Calculated properties

| Formula | Space group | Theory | V/N [Å³ per atom] |
|---|---|---|---|
| Zr2AlB | #166 | DFT (r2SCAN) | 18.3 |